DFT results

At the LAK level, Bi$_{4}$Se$_{3}$O$_{4}$ (Amm2, orthorhombic) shows a calculated energy band gap of 1.20 eV. According to MS0, TaNb$_{3}$PN$_{3}$ (Cm, monoclinic) (remark: doubtful: it includes the strain energy of another functional's geometry) has a formation enthalpy of -0.90 eV atom⁻¹. According to LDA (VWN), V$_{2}$CuAl (I4/mmm, tetragonal) has a density of electronic states g(E) within roughly 0.2 eV on either side of the Fermi level of 0.784 states/eV per atom and an average Fermi velocity of 3.323 10⁵ m/s. At the LMBJ level, InAl$_{4}$As$_{2}$Sb$_{3}$ (Cm, monoclinic) (uniaxial strain ε = +1% along [010]) shows a calculated minimum direct band gap of 1.445 eV. According to MS2, Sr$_{2}$AuAs (Fm$\bar{3}$m, cubic) has a calculated minimum direct band gap of 0.871 eV. At the r²SCAN level, Zn5S2SeTe2 (R3m) (+1% uniaxial strain along [1-100]) shows a strain energy of 0.577 meV atom⁻¹ and a tension-positive uniaxial stress of 0.780 GPa. At the GGA-PBEsol level, Ti$_{2}$MoB$_{2}$ (P4/mbm, tetragonal) shows a formation enthalpy of -0.73 eV atom⁻¹. At the GGA-PBEsol level, Lu$_{4}$C$_{2}$SSe (P$\bar{6}$m2, hexagonal) shows a theoretical density of 9.922 g/cm^3, a mean nearest-neighbour distance of 2.519 Å, a cell length a of 3.584 Å, a cell parameter along the c axis of 12.56 Å and an average distance from the Lu site to its 3 nearest neighbors of 2.430 Å. According to GGA-PBEsol, L10 NiPd has a v$_{L}$ (polycrystal) of 5.404 km/s, a transverse sound velocity v$_{t}$ of the polycrystalline aggregate of 2.736 km/s and a Debye temperature derived from elastic moduli of 392.5 K. According to MACE-MPA-0 (machine-learned potential), In$_{4}$NAs$_{3}$ (P3m1, trigonal) (external pressure of 1.5 GPa) has a V/N of 25.3 Å^3/atom. At the GGA-PBEsol level, In4SiO8 (C2/m) shows a calculated energy band gap of 1.19 eV. At the r2SCAN+SOC level, TiNb$_{2}$Ga (P4/mmm, tetragonal) shows a density of electronic states g(E) within roughly 0.2 eV on either side of the Fermi level of 0.940 states/eV per atom.